(001) face of silicon (2×1 structure, rest of the surface covered with H), band of the rock of SiH3 bonded to Ge (4 modes per cell) at the reacting site after the step Si2H6(g) → SiH3* + SiH3* (at neighbouring atoms of two dimers in one row (bare Ge and bare Ge)), 2.4 nm² cell; PBEsol (remark: the product may have lower forms); intensity-weighted band center in the harmonic approximation 476 cm^-1
amorphous SiO2 with 4.1 OH per nm², band of the antisymmetric C-H stretch of CH3 bonded to N (the lower in wavenumber of 2 such; 4 modes per cell) at the reacting site before the step O-H* + O-Hf(C5H5)(NMe2)2* → (O)2Hf(C5H5)(NMe2)* + HNMe2 (earlier: HfCp(NMe2)3 binds at O-H and loses NMe2 as HNMe2), 1.5 nm² cell; rev-vdW-DF2 (remark: such values missed their lab check in r2SCAN+rVV10; one small patch, and a learned potential made the glass); intensity-weighted band center in the harmonic approximation 2929 cm^-1
β-Si3N4(0001) with surface densities of 6.0 nm⁻² for NH2 and 6.0 nm⁻² for NH, band of the antisymmetric Si-H stretch of SiH3 bonded to N (one mode per cell) at the reacting site after the step N-H* + SiH3(NiPr2) → N-SiH3* + HNiPr2, 1.5 nm² cell; rev-vdW-DF2 (remark: such values missed their lab check in r2SCAN+rVV10; the product may have lower forms); harmonic vibrational frequency 2091 cm^-1
α-alumina [R-3c, rhombohedral], N replacing O, charge +3, C1 symmetry, local vibrational mode: the only one; HSE06 at r2SCAN's lattice (remark: its lab check passed, but had no case like this; the structure may be metastable in r2SCAN; may lie within the host's longitudinal optical band); harmonic frequency 965 cm^-1